Computed values

- a-HfO$_{2}$ (6.7 OH/nm²), F atom (bonded to C) of intact adsorbed CF2, coverage 0.84 per nm²: r²SCAN+rVV10 (remark: one small patch, and a learned potential made the glass; partly dissociated, with a bond stretched by over 18%; at best metastable, as a reacted form is lower; a bond of the surface opens) bond length F-C 1.36 Å, height above the adsorbate-free surface's top heavy atom -0.8 Å
- a 2-atom Nb cluster on α-cristobalite SiO2(101) with 2.4 OSiMe3 and 2.4 OH per nm², lowest form found, unreacted with the surface: HSE06+D3(BJ)//r²SCAN+rVV10 (remark: the same calculation in r2SCAN+rVV10 missed its lab check; may include a change of the surface itself; an atom lies within the surface; rests on an intact structure that is metastable against reacting with the surface; the flat form isn't level) binding energy per atom against free atoms (positive if bound) 2.46 eV